First-principles data

Calculations on an O atom (bonded to 2 Ga and 2 Zn; 2.89 Å from the defect) at interstitial H (charge -1; as H on metal; nearest metals Zn at 1.7 Å, In at 1.9 Å, Zn at 3.2 Å, Ga at 3.3 Å and Ga at 3.3 Å) in amorphous indium gallium zinc oxide with an atomic ratio of In:Ga:Zn = 1:1:2 with DFT-r2SCAN (remark: such values missed their lab check; a learned potential made the glass; usually not the lowest form at this charge) yield a ¹⁷O quadrupole coupling C_Q (eQV_zz/h) of 3.37 MHz and a η_Q of 0.74.

Calculations on an O atom (bonded to 1 In, 1 Ga and 1 Zn; 2.45 Å from the defect) at an O vacancy holding two H (charge 0; as two H on metals; the missing O was bonded to 2 In and 2 Zn; nearest metals Zn at 1.8 Å, Zn at 2.0 Å, In at 2.2 Å, Ga at 3.4 Å and Ga at 3.5 Å) in melt-quenched amorphous InGaZnO4 (quench rate 270 K/ps) with HSE06 on r2SCAN geometries (remark: such values missed their lab check; a learned potential made the glass; includes a lasting rearrangement of the glass; the sign means little, as η is near 1) yield a ¹⁷O quadrupole coupling C_Q (eQV_zz/h) of 4.43 MHz.

Calculations on the Sn + Lu system (two neutral atoms in free space) (lowest electronic state found, head-on collision, by centre-of-mass energy) with scalar-relativistic Hartree-Fock (remark: not checked against measurements) yield a minimum internuclear distance at a collision energy of 1 eV of 2.303 Å, a minimum internuclear distance at a collision energy of 3 eV of 2.153 Å, a minimum internuclear distance at a collision energy of 10 eV of 1.856 Å, a minimum internuclear distance at a collision energy of 30 eV of 1.558 Å, a minimum internuclear distance at a collision energy of 100 eV of 1.245 Å and a minimum internuclear distance at a collision energy of 300 eV of 0.977 Å.

With DFT-PBEsol, we obtain for a substitutional vanadium impurity next to an Au vacancy in fcc Au (in the lowest form on its migration path) (remark: this method missed its lab check) a lowest principal elastic dipole moment (positive sign: defect expands the lattice) of -10.2 eV, a middle principal value of the elastic dipole tensor P_ij (positive = expands the crystal) of -10.0 eV and a largest principal value of the elastic dipole tensor (positive for lattice expansion) of -10.0 eV.

With DD-r2SCAN, we obtain for a Pd-on-Hf substitution in monoclinic HfO2 (net spin 1 μB at charge -1 and 0 μB at charge -2, in a metastable form at charge -2) (remark: a lower electronic state was found) a mass-weighted structural difference ΔQ = (Σ m_i ΔR_i²)^½ between charge states -1 and -2 of 2.43 amu^½ Å and a max. atomic displacement, -1/-2 of 0.26 Å.

With rev-vdW-DF2, we obtain for CCHCHCCC adsorbed on Ru(10-11) a nearest-neighbour C_ads–Ru_surf distance of 2.06 Å, a d_max(C-C) within the adsorbate of 1.45 Å and an intra-adsorbate C–H bond length of 1.09 Å.

With optB88-vdW//rev-vdW-DF2, we obtain for the elementary step *RhCl3 + *AlH2 → *AlH2Cl + *RhCl2 on the Rh(111) surface (remark: this method puts whole depositions too far uphill; a bond is so stretched that an adsorbate may be little more than its pieces) a ΔE_rxn (species adsorbed separately) of -0.88 eV.

With RPA+rSE@PBEsol//r2SCAN+rVV10, we obtain for HCl on the unpassivated (111) face of bixbyite-phase In2O3 (coverage 0.56 per nm², intact) (remark: not checked against measurements; at best metastable, as a reacted form is lower in r2SCAN+rVV10) an adsorption energy (negative if bound) of -0.36 eV.

With harmonic transition-state theory on RPBE//rev-vdW-DF2, we obtain for the reaction CH2CC* → CHCC* + H* on Mo(321) a decadic logarithm of the forward rate coefficient in s⁻¹ at 200 °C of 8.0, a decadic logarithm of the forward rate coefficient in s⁻¹ at 300 °C of 8.8, a decadic logarithm of the forward rate coefficient in s⁻¹ at 400 °C of 9.5 and a base-10 logarithm of the per-site reverse rate constant in s⁻¹ at 300 °C and unit coverages of 3.6.

Calculations on the reaction N-H* + Ru(EtCp)(dmpd) → N-Ru(EtCp)* + Hdmpd (Ru(EtCp)(dmpd) = (2,4-dimethylpentadienyl)(ethylcyclopentadienyl)ruthenium) at a full inhibitor layer of butanal (bound by butanal → C4H8O*; 0.9 per nm²) on a-Si3N4 with an areal density of 4.3 per nm² for NH2 and 4.3 per nm² for NH (1.16 nm² cell, gas at 10 Pa) with transition-state theory on rev-vdW-DF2//r2SCAN+rVV10 (remark: not checked against measurements; from a constrained structure, not a true saddle; its edge-sharing tetrahedra may be unusually reactive; one patch of a glass that a learned potential made; the slab has a lower form; with estimated vibrations) yield a log10 of the rate constant of the reverse reaction in s⁻¹ at 250 °C of 7.1 and a log10 of the reactive sticking probability at 250 °C of -11.0.

Calculations on an N atom (bonded to 3 Si at 1.76 to 1.78 Å; 5.5 Å into the amorphous Si3N4 from the interface) in a stack of Si3N4 on GaN(1-100) with r2SCAN ΔSCF on HSE06 geometries (remark: atoms' shifts narrowly missed their lab check; one small model of the interface; includes this model's interface dipole) yield a N 1s chemical shift from the average binding energy in the bulk-like region of the GaN of -0.39 eV.

With r2SCAN+rVV10//rev-vdW-DF2, we obtain for the reaction CH3NH* → CH3N* + H* on Al-terminated γ-TiAl(110) (remark: not checked against measurements; the slab's lower magnetic state isn't used) a ΔE_rxn (species adsorbed separately) of -0.63 eV.

With harmonic transition-state theory on optB88-vdW//rev-vdW-DF2, we obtain for the reaction Ti(C6H6)2* → Ti(cyclo[CCHCHCHCHCH])(C6H6)* + H* on Si-terminated C54-TiSi2(111) precovered with 15.4 Si per nm² (1.82 nm² cell) (remark: the same calculation in rev-vdW-DF2 missed its lab check on clean surfaces' barriers; the surface itself rearranges; the layer rearranges into a lower form than its reference; the barrier may be too high, as the path starts above the reactants' lowest state; the layer is metastable; the barrier may be too low, as DFT didn't follow the whole path) a base-10 logarithm of the per-site reverse rate constant in s⁻¹ at 300 °C and unit coverages of -9.2.

With PBEsol on rescaled r2SCAN geometries, we obtain for an unsupported 1.21-nm-thick nanosheet with (100) faces, made of NbAs in I4_1md, no. 109 (7 atomic layers, 300 K, current along [010]) (remark: not checked against measurements; functionals differ widely on its moments) a ballistic electrical conductance per unit transverse length of 4.32 G₀/nm, a ballistic electrical conductance divided by cross-section area of 0.278 ×10¹⁵ S/m², a ballistic G/A as a fraction of the bulk value of 5.12 and a σ/σ_bulk (same constant τ) of 2.00.

With ωB97M-V//PBE0-D3(BJ), we obtain for the gas-phase reaction CH3CH(CH3)CHC(CH3)CH3 → CH3C(CH3)CHC(CH3)CH3 + H (remark: not checked against measurements) a reaction enthalpy at 298 K of 354.0 kJ mol⁻¹.

Calculations on an In atom (neighbours O at 2.08, 2.10, 2.20, 2.21, 2.24 and 2.35 Å; nearest metal In at 3.15 Å; 4.95 Å from the defect) at an O vacancy (charge +1; the missing O was bonded to 3 Ga; nearest metals Ga at 1.9 Å, Ga at 2.2 Å, Ga at 2.2 Å, Ga at 3.3 Å and In at 3.3 Å) in indium gallium oxide (amorphous, 1 In per 1 Ga) with DFT-r2SCAN (remark: a learned potential made the glass; it may ionize in a larger cell; this form is never the stable one in HSE06) yield a s-like net spin within the atom's PAW radius of 0.005 electrons, an on-site p spin magnetisation within the PAW radius of 0.002 electrons and a d spin density integrated over the atom's PAW sphere of 0.001 electrons.

Calculations on Ba-substituted polar orthorhombic Hf0.5Zr0.5O2 with Ba on 6.25% of cation sites and 3.12% of the O sites vacant to compensate it ((111) film at +2% biaxial strain, one quasi-random Hf15Zr15Ba2O62 cell, single domain, axis 1 the long one and 3 along the polarization as counted from fluorite) with DFT-PBEsol (remark: not checked against measurements; the polar phase is strongly distorted) yield an elastic modulus C11 of 253 GPa, an elastic modulus C22 of 314 GPa, an elastic modulus C33 of 328 GPa, an elastic modulus C23 of 90 GPa, an elastic modulus C13 of 69 GPa and an elastic modulus C12 of 79 GPa.

Calculations on interstitial F in α-Al2O3 in R-3c (in the lowest form on its migration path) with DFT-HSE06 (remark: not checked against measurements) yield a relaxation volume (charge state -1, electron reservoir at the VBM) of 8.4 Å3 and a charge-state -1 relaxation volume, Fermi level pinned to the conduction band edge of 0.2 Å3.

Calculations on one Ta atom on free-standing monolayer 1H-MoS2 with one S vacancy in the upper face with RPBE on r2SCAN+rVV10 geometries (remark: the same calculation in r2SCAN+rVV10 missed its lab check; a lower state that displaces an atom of the sheet isn't counted) yield a maximum binding energy over all sites, relative to the free atom (positive = bound) of 5.28 eV and a relative energy of the deepest site (zero: adatom on pristine sheet) of -2.97 eV.

Calculations on interstitial Al in zinc-blende ZnSe in F-43m with HSE06 + a hydrogenic model with r2SCAN's band mass (remark: a lower state may be missing; the host's gap may be too narrow; the guest may have taken a host atom's site; this method missed its lab check) yield a charge-state transition level (1+/0) referenced to the VBM of 2.40 eV and a charge-state transition level (1+/0) under the CBM of 0.02 eV.

With r2SCAN+rVV10//rev-vdW-DF2, we obtain for CH2CH* dissociation to CH2* + CH* on β-Mo2N(001) (Mo/N termination) (remark: not checked against measurements) a ΔE_rxn (species adsorbed separately) of -0.55 eV.

With B3LYP-D4/C-PCM with 12 explicit outer waters, we obtain for [Zn(C2H7NO)(OH)(H2O)]⁺(aq) (tetrahedral, singlet, ligand bound by 1 alcohol OH and 1 amine N, protonated at coordinated alcohol O; ligand, in any protonation state: ethanolamine) an average bond distance between Zn and the amine N of the ligand of 2.033 Å, a mean bond length from Zn to the ligand's alcohol OH of 2.107 Å, a d_avg(Zn–OH) of 1.926 Å, an average Zn–O distance to the coordinated water molecules of 1.991 Å, a count of donated hydrogen bonds to outer-sphere water of 6 and a number of hydrogen bonds accepted from outer-sphere water molecules of 3.

With DFT-PBEsol, we obtain for tetragonal P42/nmc ZrO2 with Sr substituting 3.12% of the cation sites and charge-compensating vacancies on 1.56% of the O sites (clamped to the polar phase's (111) plane at +2% biaxial strain, in its own lowest orientation, one quasi-random Zr31SrO63 cell) (remark: the same calculation in r2SCAN+rVV10 missed its lab check; the tetragonal cell is distorted, and is tetragonal only on average) a ⟨ε^S⟩, static relative permittivity of 31.5, a strain-clamped static relative permittivity normal to the film, c axis at about 55° to the normal of 28.4, a lowest eigenvalue of the clamped static dielectric tensor of 23.4, an ε_2^S (static, ε_1^S ≤ ε_2^S ≤ ε_3^S, principal values) of 33.1 and a largest principal static dielectric constant at fixed strain of 38.0.

With HSE06//r2SCAN+rVV10, we obtain for the removal of one surface atom as ZrF4(g) on initially bare monoclinic ZrO2 (-111) surface at a HF coverage of 3.0 nm⁻² (1.33 nm² cell) (remark: not checked against measurements; a rebuilt layer, which a real surface needn't reach; an upper bound) a minimum removal energy over the sites sampled, any ligands coming from the surface of 5.81 eV.

With PBEsol ΔSCF on r2SCAN+rVV10 geometries, we obtain for an O atom (in ClMoO2; bonded to Mo) of the adsorbed product of the step MoO2Cl2 → MoO2Cl* + Cl* on clean (10-10) surface of GaN (coverage 1.01 per nm²) (remark: its lab check passed, but had no case like this; the product may have lower forms; less sure, as electrons probably drifted into a level that the hole pulls down) an O 1s core ionization energy (relative to the vacuum level of the surface with no adsorbate, calibrated using one experimental peak) of 536.15 eV.

With DFT-r2SCAN, we obtain for one oxygen atom captured by a single vacancy in V in Im-3m, no. 229 (O next to 5 V, including the vacancy's formation, O taken from H2O with release of H2) (remark: not checked against measurements; run without spin, though r2SCAN would give the crystal moments) a solution energy E_sol excluding zero-point energy of -0.08 eV and a ZPE-corrected solution energy of -0.29 eV.

Calculations on gaseous SbHF (name: fluorohydridoantimony) with ωB97M-V//ωB97X-D3(BJ) (remark: not checked against measurements) yield a vertical ionization energy of 8.71 eV, an AIE of 8.67 eV, a vertical electron affinity of 1.29 eV, an electron affinity (adiabatic) of 1.39 eV and an anion vertical detachment energy of 1.44 eV.

With r2SCAN+rVV10, we obtain for tricarbonyl(trimethylenemethane)ruthenium adsorbed on a full inhibitor layer of butanethiol (bound by BuSH + OH* → C4H9S* + H2O; 5.6 per nm²), less one molecule per cell, on Cu2O(100) with a bridging OH density of 5.6 nm⁻², as a model of the native oxide on Cu (1.43 nm² cell) (remark: not checked against measurements) a molecular adsorption energy (negative if bound) of -0.54 eV.

With r2SCAN-D4//ωB97X-D3(BJ), we obtain for the gas-phase dissociative ionization e⁻ + SiMe2Cl2 → SiMe2Cl + Cl⁺ + 2 e⁻ (remark: not checked against measurements) an E_th (thermochemical, 0 K) of 17.85 eV.

With r2SCAN ΔSCF, we obtain for an O atom (neighbours Ga at 1.85 Å (which has 5 O), Ga at 1.93 Å (6 O), In at 2.31 Å (5 O); 2.59 Å from the defect) at interstitial H (charge -1; as H on metal; nearest metals In at 1.9 Å, In at 2.0 Å, Zn at 2.8 Å, In at 2.9 Å and Ga at 3.2 Å) in amorphous indium gallium zinc oxide with an atomic ratio of In:Ga:Zn = 1:4:1 (remark: not checked against measurements; a learned potential made the glass; usually not the lowest form at this charge; without the cell's charged background, about 0.2 eV higher per unit of positive charge) an O 1s BE shift vs. mean O BE of the defect-free film of -1.05 eV.

With r2SCAN+rVV10, we obtain for one tungsten atom on a free-standing graphene sheet with a four-atom vacancy (a carbon atom and its three bonded neighbours removed) (where it lands) (remark: this method missed its lab check) a normal distance to the central plane of the 2D layer of 0.00 Å.

With r2SCAN + a Boltzmann size-effect model, we obtain for rock salt TiN in Fm-3m, no. 225 (averaged over orientations, single crystal with fully diffuse surfaces) (remark: not checked against measurements; its bulk resistivity comes from a calculation that missed its lab check) a thin-film resistivity at 295 K and 5 nm thickness of 22.3 micro-ohm cm, a thin-film resistivity at 295 K and 10 nm thickness of 19.2 micro-ohm cm, a thin-film resistivity at 295 K and 20 nm thickness of 17.7 micro-ohm cm and a thin-film resistivity at 295 K and 50 nm thickness of 16.9 micro-ohm cm.